Calculated properties

Within HSE06-D3(BJ)//r²SCAN+rVV10 with a CCSD(T) cluster correction, the reaction O-AsCl2* + H2O → O-AsCl(OH)* + HCl (co-reactant's ligand exchange; following O-H* + AsCl3 → O-AsCl2* + HCl; the grafted As is bonded to one O of the surface) on α-cristobalite SiO2(101) with 4.9 single silanols per nm² (1.63 nm² cell) (remark: r2SCAN+rVV10 missed its lab check on barriers; a higher saddle may lie on the way) is found to have an activation energy E_a measured from the adsorbed state of 1.15 eV, an energy of the transition state with respect to the infinitely separated reactants of 0.39 eV, a reverse barrier from the adsorbed products of 0.52 eV and an overall energy barrier including desorption (largest rise from any state to a subsequent one) of 1.15 eV. Within r²SCAN+rVV10 on rev-vdW-DF2 geometries, an ordered monolayer of the phosphonic acid C8H19O3P (R-PO(OH)2 → RPO3H* + ½ H2, R = octyl) on pristine Nb(110) (grafting density 5.21 molecules/nm², 2 per simulation cell) (remark: not checked against measurements) is found to have a SAM formation energy per molecule vs the unfunctionalized surface and gas-phase precursor (negative if exothermic) of -3.80 eV and a substrate work function before coating of 4.68 eV. Within TASK, interstitial hydrogen near the interfaces of a Hf0.5Zr0.5O2/SiO2 bilayer dielectric on Si(001) (d = 0.7 Å into a-SiO2 from the first SiO2/Hf0.5Zr0.5O2 interface (interface 2), 1×O in the +1 state, 1×Si in the -1 state) (remark: one site in one model; one charge is only metastable; includes a wider rearrangement of the stack; its depth differs with its charge; the same calculation in HSE06 missed its lab check) is found to have a Fermi energy relative to the Si VBM at which charge states +1 and -1 are equally stable of -0.38 eV. gaseous V(NtBu)H3 (name: (tert-butylimido)trihydridovanadium) was studied in r²SCAN-D4//ωB97X-D3(BJ) (remark: not checked against measurements), where its EA (vertical) equals 0.85 eV, its adiabatic electron affinity EA_ad equals 1.51 eV and its vertical detachment energy of the anion equals 1.89 eV. Zn on Al's site near the interface of amorphous Al2O3 on amorphous In3GaZn2O8 (5.2 Å into the amorphous Al2O3 from interface 1, at a site bonded to 5 O, Fermi level at the VBM of amorphous In3GaZn2O8, against hcp Zn and fcc Al) was studied in DFT-r2SCAN (remark: one site in one model; not checked against measurements), where its E_f (q = 0) equals 6.12 eV and its E_f (q = -1) equals 6.33 eV. Within TASK, N on O's site near the interface of Al2O3 on Al0.25Ga0.75N(0001) (0.7 Å into the amorphous Al2O3 from interface 1, the Ga face, (0001), of Al0.25Ga0.75N against Al2O3, at a site bonded to 2 Al + 1 Ga) (remark: one site in one model; the same calculation in HSE06 missed its lab check) is found to have a disproportionation energy U_eff for 2 D^q → D^(q+1) + D^(q−1), q = +2 of 0.35 eV, a disproportionation energy U_eff for 2 D^q → D^(q+1) + D^(q−1), q = +1 of 0.60 eV and a disproportionation energy U_eff for 2 D^q → D^(q+1) + D^(q−1), q = 0 of 1.29 eV. Within harmonic transition-state theory on RPBE//rev-vdW-DF2, the surface step SiH3Cl* → SiH3* + Cl* on the Ni termination of δ-Ni2Si(100) (cell axes b < a < c) covered beforehand with 5.7 CO per nm² (lateral cell area: 1.05 nm²) (remark: the layer rearranges into a higher form than its reference, and a lower one may exist; the barrier may be too high, as the path starts above the reactants' lowest state; no saddle was found on the path) is found to have a log10 of the backward rate constant in site⁻¹ s⁻¹ at 300 °C and unit coverages of 4.6. gaseous YCl2(NMe2) (name: dichloro(dimethylamido)yttrium) was studied in binary-encounter-Bethe (BEB) theory on G0W0 levels//ωB97X-D3(BJ) (remark: not checked against measurements), where its electron-impact total ionization cross section (TICS) at 10 eV equals 0.183 Å², its electron-impact total ionization cross section (TICS) at 12 eV equals 0.860 Å², its electron-impact total ionization cross section (TICS) at 15 eV equals 3.62 Å², its electron-impact total ionization cross section (TICS) at 20 eV equals 8.30 Å², its electron-impact total ionization cross section (TICS) at 30 eV equals 14.4 Å² and its electron-impact total ionization cross section (TICS) at 50 eV equals 19.3 Å². Within r²SCAN-D4/SMD//B3LYP-D4, rupture of the silicon–carbon bond of the low-k organosilicate model compound Si(OSiH3)2(OH)-CH3 by H3PO4 in an aqueous medium (explicit solvation by 3 extra waters, 1 molar etchant, direct channel, not via an adduct) (remark: this method missed its lab check) is found to have a Gibbs free energy of association of the separated reactants into the reactant complex at 25 °C of 21.1 kJ/mol, a Gibbs free energy of activation from the separated reactants, Si–O forming, Si–C breaking, 3 H transferred, T = 25 °C of 172.9 kJ/mol and a Gibbs free energy of the product complex relative to the separated reactants at 25 °C of -73.9 kJ/mol. Within RPBE on rescaled r²SCAN geometries, an unsupported (110) film with a thickness of 1.3 nm, made of Al3Sc (scandium trialuminide) in #221 (9 atomic layers, Al-terminated on both sides, ordered N adlayer of 4.2 atoms/nm² on the top surface) (remark: not checked against measurements) is found to have an adsorption energy per N atom relative to ½ N2 (negative = bound, no ZPE) of -0.85 eV. Sn-doped BAs (F-43m, 3.12% of B sites substituted, 1.1×10²¹ cm⁻³) (periodically repeated neutral dopants, lattice constants fixed at the undoped r2SCAN values, no SOC) was studied in LAK on r²SCAN geometries (remark: not checked against measurements), where its band velocity renormalization v/v_undoped at the Fermi surface (corrected for Brillouin-zone folding) equals 0.96, its unfolded spectral weight at the Fermi level equals 80 %, its Sn-projected weight of the band at E_F equals 7.6 % and its replaced-atom character of the undoped band at the Fermi surface equals 1.4 %. Within RPBE on r²SCAN geometries, La_i in amorphous Ta39Al14N47 (atom relaxed after insertion at the largest voids, unweighted mean over sites) (remark: not checked against measurements; a learned potential made the glass) is found to have a formation energy in the La-rich limit (bulk La reference) of 0.43 eV. An N atom (bonded to C and Mo, and to 2 Ru of the surface) of intact adsorbed Mo(NtBu)2(NMe2)2 on Ru(0001)-(2×2) with 0.25 ML of O in hcp sites (surface concentration Γ = 0.57 nm⁻²) was studied in r²SCAN ΔSCF on r²SCAN+rVV10 geometries (remark: not checked against measurements), where its core-level N 1s binding-energy shift (relative to N bonded to C and Mo in gaseous Mo(NtBu)2(NMe2)2, after adding the adsorbate-free surface's work function) equals 0.56 eV, its initial-state part of the N 1s shift (relative to N bonded to C and Mo in gaseous Mo(NtBu)2(NMe2)2, after adding the adsorbate-free surface's work function) equals 2.95 eV and its final-state (screening) part of the N 1s shift (relative to N bonded to C and Mo in gaseous Mo(NtBu)2(NMe2)2, after adding the adsorbate-free surface's work function) equals -2.39 eV. An O atom (bonded to 2 In, 1 Ga and 1 Zn at 1.91 to 2.41 Å) in amorphous 2:1:1 indium-gallium-zinc oxide (pristine, quenched model 8) was studied in HSE06 on r²SCAN geometries (remark: such values missed their lab check; a learned potential made the glass), where its oxygen-17 quadrupolar coupling C_Q equals -1.94 MHz. Al substituting for Si at the coincidence interface of C54 TiSi2(001) with Ta-terminated WC-type TaN(0001) (one solute atom per 1.38 nm², matched at 7:19 surface cells, rotated by 4.2°, TaN strained by -1.2% and -1.8%, with a the shortest axis and c the longest) was studied in RPBE (remark: not checked against measurements; an idealized interface, with no sites tried inside the TaN), where its E_seg at the most stable segregation site, relative to a substitutional site in bulk TiSi2 (negative if bound) equals -0.25 eV. Within r²SCAN+rVV10, the bilayer with ZrS2 below and HfSSe above, AbC CaB stacking, HfSSe layered Se-Hf-S from the bottom (stacking listed bottom to top, anions in uppercase, layers strained to a common in-plane lattice constant) (remark: not checked against measurements) is found to have an interlayer sliding energy measured from the AbC AbC registry of 76.83 meV per unit cell, a perpendicular distance between facing atomic planes of neighbouring layers of 3.649 Å and a Δφ (electrostatic potential in vacuum, above minus below) of 92.6 mV. Within DFT (LDA), wurtzite GaN co-doped with Li (2.08% of cation sites) and Si (4.17% of cation sites) (stress-free, one Ga45Si2LiN48 SQS, most favourable unconstrained ferroelectric reversal path identified in a cell of 48 f.u.) (remark: not checked against measurements) is found to have a barrier height for polarization switching of 112.7 meV per formula unit. Cr on Hf's site in HfZrO4 in Pc (polar orthorhombic phase, Hf and Zr in alternate (001) planes, charge -2, spin 2, about C1 symmetry, nucleus: O with 1 Hf at 2.04 Å and 2 Zr at 2.04 to 2.14 Å, 2.66 Å from the atom with the most spin) was studied in DFT-HSE06, where its isotropic ¹⁷O hyperfine constant A_iso equals -5.46 MHz, its A_dip(¹⁷O) (A∥ = A_iso + 2A_dip) equals -0.81 MHz, its ¹⁷O NQCC equals 0.83 MHz, its electric field gradient asymmetry parameter equals 0.79, its N↑ − N↓ in the atom's Voronoi cell equals 0.026 electrons and its integrated s spin density inside the atomic PAW sphere equals 0.002 electrons. Within PBE0-D3(BJ)//ωB97X-D3(BJ), the gas-phase dissociative electron attachment e⁻ + Sn(Me-amd)2 → Sn(Me-amd)⁻ (rearranged) + Me-amd (Me-amd: N,N'-dimethylacetamidinato) (remark: not checked against measurements; a ground state's spin is unsure) is found to have a thermodynamic energy threshold E_thr at 0 K of 2.85 eV. An In atom (bonded to 6 O at 2.07 to 2.43 Å) in indium gallium oxide (amorphous, 2 In per 1 Ga) (pristine, quenched model 4) was studied in HSE06 on r²SCAN geometries (remark: such values missed their lab check, which had only other elements; a learned potential made the glass), where its ¹¹⁵In quadrupole coupling C_Q (eQV_zz/h) equals 229 MHz. Ta-site Re impurity at the edge dislocation (b = 1/2⟨111⟩) in Ta (tantalum) in #229 (b = 1/2⟨111⟩, ξ ∥ ⟨112⟩, (110) glide plane, defect repeated periodically every 8.0 Å along the line) was studied in RPBE on PBEsol geometries (remark: the same calculation in r2SCAN missed its lab check), where its defect–dislocation interaction energy, with attraction counted as positive equals 0.11 eV. cleavage of the Si-N bond of SiF2-NH in ring SiF2NH(SiH2NH)3, a cluster model of silicon nitride, by HF plus H3O⁺ in water (3 extra explicit H2O, [preassociated etchant] = 1 M, associative alternative to the lowest-energy path found) was studied in LC-ωPBE-D3(BJ)/SMD//B3LYP-D4 (remark: this method missed its lab check; ωB97M-V's Si-N barriers are far below those from measured etch rates), where its ΔG‡(25 °C, largest rise from reactants or any earlier minimum) equals 54.6 kJ/mol. Within ωB97M-V/SMD//B3LYP-D4, the aqueous cleavage of the Ge-Ge bond of GeH(GeH3)2-GeH3 (a cluster model of germanium) by acid hydrolysis with H3O⁺ (explicit solvation by 3 extra waters, 1 molar etchant, dissociative channel) (remark: this method missed its lab check; no saddle was found, so a constrained structure stands in for it) is found to have an electronic energy at the second saddle point (forming Ge···O bond) with the separated reactants taken as zero of 88.1 kJ/mol. The recoil ejection of HfF from the surface of amorphous HfO2 slab, bare before O was replaced by 2 F at 2.5 per nm² (HfF launched outward along the surface normal with 17.18 eV, all its atoms moving at one velocity, 2 Hf-O and 2 Hf-F surface bonds, Hf 1.83 Å below the highest atom, 1.19 nm² cell at 0 K, single run) was studied in r²SCAN molecular dynamics (remark: a learned potential made the glass), where its potential energy change ΔV at 14.13 fs along the trajectory equals 1.88 eV, its potential energy change ΔV at 28.4 fs along the trajectory equals 4.88 eV, its potential energy change ΔV at 44.56 fs along the trajectory equals 7.12 eV, its potential energy change ΔV at 66.74 fs along the trajectory equals 7.84 eV, its potential energy change ΔV at 92.2 fs along the trajectory equals 9.59 eV and its potential energy change ΔV at 120.94 fs along the trajectory equals 10.25 eV. Within DFT-r2SCAN, an O atom (bonded to 2 Ga and 1 Zn; 3.46 Å from the defect) at interstitial H (charge +1; as a hydroxyl; nearest metals Ga at 2.4 Å, Ga at 2.5 Å, In at 2.6 Å, Ga at 2.7 Å and In at 3.0 Å) in amorphous 1:2:1 indium-gallium-zinc oxide (remark: not checked against measurements; a learned potential made the glass; without the cell's charged background, about 0.2 eV higher per unit of positive charge; with the core hole its sign may differ) is found to have an O 1s binding energy shift without final-state effects, relative to the O average in the defect-free film of -0.04 eV and a ΔE_B(O 1s, initial state) with respect to the same site in the defect-free cell of 0.12 eV. the reaction Mo(N(CH3)2)4* → Mo(CH3NCH2)(N(CH3)2)3* + H* on Si-terminated tetragonal MoSi2(112) precovered with 4.8 CH3 per nm² (lateral cell area: 1.65 nm²) was studied in optB88-vdW//rev-vdW-DF2 (remark: the same calculation in rev-vdW-DF2 missed its lab check on clean surfaces' barriers; the barrier may be too high, as the path starts above the reactants' lowest state), where its activation energy (E_a) relative to the adsorbed reactant state equals 2.05 eV and its transition-state energy referenced to the vapour-phase reactant equals 1.03 eV. A Te monovacancy (VTe) in cubic zinc telluride (total magnetic moment 0 μB for q = +2 and 1 μB for q = +1) was studied in DFT-r2SCAN (remark: one charge is never the lowest (negative U); this method missed its lab check), where its charge-state transition level (2+/+) referenced to the VBM equals 1.24 eV and its charge-state transition level (2+/+) under the CBM equals 0.56 eV. Within rev-vdW-DF2, the reaction Rh(cod)(Cp)* → Rh(cyclo[CCH2CH2CHCHCH2CH2CH])(Cp)* + H* on Rh(211) precovered with 1.1 (Cp) per nm² (1.78 nm² cell, cod: 1,5-cyclooctadiene) is found to have a d_TS(C-H), breaking bond of 1.55 Å, a TS imaginary mode frequency with a frozen slab (absolute value) of 877 cm^-1, a q_ads(TS), net Bader charge of -0.39 e and a zero-point energy correction to the forward activation energy of -0.15 eV. Within LAK on r²SCAN geometries, an O atom (bonded to 1 Ga and 3 Zn; 3.44 Å from the defect) at interstitial H (charge +1; as a hydroxyl; nearest metals Zn at 2.4 Å, Zn at 2.4 Å, Zn at 2.6 Å, Ga at 2.7 Å and Zn at 2.7 Å) in gallium zinc oxide (amorphous, 1 Ga per 1 Zn) (remark: such values missed their lab check; a learned potential made the glass; includes a lasting rearrangement of the glass) is found to have an oxygen-17 quadrupolar coupling C_Q of 0.88 MHz. Within r²SCAN on r²SCAN+rVV10 geometries, an F atom (in C4F3; bonded to C; F-C 1.36 Å; one of 2 alike) of reacted hexafluorobutadiene (split into 3 × F (on La) and C4F3 (on La and O)) on clean (0001) surface of hexagonal La2O3 (surface concentration Γ = 0.83 nm⁻²) (remark: other products may be lower) is found to have a ground-state QTAIM charge of F of -0.65 e and a spread of initial-state F 1s binding-energy shifts over like sites (maximum minus minimum) of 0.21 eV. One impact of a neutral 50 eV Ar atom on O/Mo(110) (2×1), θ = 0.5 ML, threefold-hollow adsorption (normal incidence, impact parameters 0.72 Å to O (1.1 Å above the surface) and 0.97 Å to Mo (0.1 Å below), slab at 0 K, depth measured from the topmost host atom, positive inward) was studied in r²SCAN molecular dynamics (remark: one trajectory, not a mean), where its kinetic energy of the target slab 387.8 fs into the simulation equals 7.24 eV. HfS2 (P-3m1) with P on 5.56% of the S sites (1.7×10²¹ cm⁻³) (bulk layered crystal, periodic array of neutral dopants, at the undoped r2SCAN+rVV10 lattice, no spin-orbit coupling) was studied in LAK on r²SCAN+rVV10 geometries (remark: not checked against measurements; the valence band edge is ill-defined), where its calculated average minority-spin P p-level energy in the gap above the valence-band edge equals 0.020 eV, its calculated lower band edge of the minority-spin P p defect band within the gap, above E_V equals -0.49 eV, its calculated maximum energy of the minority-spin P p-derived gap states above the VBM equals 0.58 eV, its occupancy of the minority-spin P p-like gap state equals 60 % and its share on P of the minority-spin P p level in the gap equals 31 %.